compound; symmetry; theory; result; expt.
monoclinic zirconium zinc antimonide (Zr5ZnSb2); C2, No. 5; r2SCAN+rVV10; K0 118 GPa; -
orthorhombic barium vanadium sulfide (Ba2VS4); Pnma, No. 62; HSE06; calculated energy gap 1.32 eV; -
Tl2Nb4O11; P21/m; r²SCAN; "G-modulus 18 GPa; tensile modulus 48 GPa"; -
phenakite-type Be2GeO4; -; r²SCAN; "ρ_calc 3.89 g/cm3; decomposition energy ΔEd (compound minus competing phases) -14 meV/atom; energy of cohesion 5.76 eV atom⁻¹"; density 3.868 g/cm³ (R-3)